Within RPBE, the (0001) face of trigonal Ta7WSi16 (P3121) is found to have an E_ads(N) from RPBE of -1.20 eV. The (01-15) surface of Co4Ge (R-3m) was studied in RPBE, where its E_ads(N) from RPBE equals -0.46 eV, its E_ads(O) from RPBE equals 0.10 eV and its RPBE adsorption energy difference E_ads(N) − E_ads(O) equals -0.56 eV. Within RPBE, monoclinic TaW3B4 (Cm) is found to have an E_ads(N) from RPBE of -0.94 eV. Within RPBE, the (001) face of tetragonal Ba2CaZn2 (I4/mmm) is found to have an E_ads(N) from RPBE of -0.34 eV. The (100) face of tetragonal Fe3Co (P4/mmm) was studied in RPBE, where its E_ads(N) from RPBE equals -0.82 eV. Within RPBE, the (10-1) surface of Mo10As7 (Pm) (slab: large) is found to have an E_ads(N) from RPBE of -1.32 eV, an E_ads(O) from RPBE of -1.15 eV and a RPBE adsorption energy difference E_ads(N) − E_ads(O) of -0.17 eV. The (100) face of cubic scandium(II) oxide (Fm-3m) was studied in RPBE, where its E_ads(N) from RPBE equals -2.64 eV. Within RPBE, the (10-14) surface of Sc2CSe (R-3m) is found to have an E_ads(N) from RPBE of -0.62 eV.